Calculated properties

Q: What does RS-DDH give for a neutral Zn-on-Cd antisite defect (ZnCd) in CdMgO$_3$Zn in P6$_3$mc (48-atom cell)?
A: The calculated largest spacing between adjacent energy levels near the Fermi level is 2.727 eV and the calculated energy separation between the highest filled and lowest empty states is 2.727 eV.

Q: What does HSE06 hybrid DFT give for a neutral Al vacancy (next to 3 As and 1 Sb) in Ga2AlAs2Sb in Pm (24-atom cell)?
A: The calculated largest spacing between adjacent energy levels near the Fermi level is 0.718 eV and the calculated energy separation between the highest filled and lowest empty states is 0.000 eV.

Task: estimate the B3PW91 result for Cd5HgSe4Te2 in P3m1.
Answer: calculated largest spacing between adjacent energy levels near the Fermi level 0.900 eV and calculated energy separation between the highest filled and lowest empty states 0.900 eV

Task: estimate the DD-r2SCANH result for O$_7$Ta$_2$Th in P$\bar{1}$.
Answer: calculated largest spacing between adjacent energy levels near the Fermi level 4.928 eV and calculated energy separation between the highest filled and lowest empty states 4.928 eV

Task: estimate the r2SCAN+D4 result for Ba$_2$HgPSb in P$\bar{1}$.
Answer: calculated largest spacing between adjacent energy levels near the Fermi level 0.500 eV and calculated energy separation between the highest filled and lowest empty states 0.500 eV

Q: What does LC-ωPBE give for a neutral missing S atom (VS) (site 2 of 4) in Ag$_2$AlAsS$_4$ in P1 (32-atom cell)?
A: The calculated largest spacing between adjacent energy levels near the Fermi level is 6.735 eV and the calculated energy separation between the highest filled and lowest empty states is 6.735 eV.

Task: estimate the r2SCAN meta-GGA result for a Li substitutional on Cd (LiCd) in alpha-CdP$_2$ (1 in 8).
Answer: calculated largest spacing between adjacent energy levels near the Fermi level 1.557 eV and calculated energy separation between the highest filled and lowest empty states 0.000 eV
When undoped CdP2 (phase not stated) is measured, the band gap is 1.93 eV (approximate).

Task: estimate the GW (G0W0@r2SCAN) result for a Rb substitutional on Cs (RbCs) (18-fold site) in Cs$_6$Fe$_2$O$_5$ in Cm (1 in 12).
Answer: calculated largest spacing between adjacent energy levels near the Fermi level 2.412 eV and calculated energy separation between the highest filled and lowest empty states 2.412 eV